{"compound": "TmOsB4", "space_group": "Pbam", "method": "r2SCAN", "bulk modulus [GPa]": 252}
{"compound": "Bi2FeO6", "space_group": "No. 136", "method": "r2SCAN+U", "N_6s(E_F) of Bi in states/(eV·Bi atom)": 0.22, "N_6p(E_F) of Bi in states/(eV·Bi atom)": 0.015, "N_3d(E_F) of Fe in states/(eV·Fe atom)": 0.33, "N_2p(E_F) of O in states/(eV·O atom)": 0.15}
{"compound": "BiMnF5", "space_group": "No. 15", "method": "HSE06", "magnitude of the largest Mn magnetic moment within atomic spheres [μB]": 4.29}
{"compound": "La10Sn3Ge3", "space_group": "No. 189", "method": "r2SCAN", "magnitude of the spin contribution to the lanthanum magnetic moment in the presence of SOC [μB]": 0.17, "net μ_spin (SOC) [μB per formula unit]": 4.46}
{"compound": "Ca3Au2As", "space_group": "No. 164", "method": "r2SCAN", "average Bader charge of Ca [e]": 1.40, "average Bader charge of Au [e]": -1.23, "average Bader charge of As [e]": -1.74}
{"compound": "Fe4Ni15Rh", "space_group": "No. 123", "method": "r2SCAN", "mean Bader basin volume V_Bader of Fe [Å^3]": 10.1, "mean Bader basin volume V_Bader of Ni [Å^3]": 11.0, "mean Bader basin volume V_Bader of Rh [Å^3]": 14.3}
{"compound": "Pd5Te", "space_group": "No. 12", "method": "r2SCAN", "number of electrons in occupied 4d states per Pd atom": 9.3, "centroid of the occupied Pd 4d PDOS (E_F = 0) [eV]": -2.66, "number of electrons in occupied 5s states per Te atom": 1.7, "centroid of the occupied Te 5s PDOS (E_F = 0) [eV]": -13.02, "number of electrons in occupied 5p states per Te atom": 3.8, "centroid of the occupied Te 5p PDOS (E_F = 0) [eV]": -5.64}
{"compound": "CaMg2SbN", "space_group": "P4/mmm", "method": "r2SCAN", "mean Bader basin volume V_Bader of Ca [Å^3]": 12.4, "mean Bader basin volume V_Bader of Mg [Å^3]": 6.4, "mean Bader basin volume V_Bader of Sb [Å^3]": 46.4, "mean Bader basin volume V_Bader of N [Å^3]": 21.2}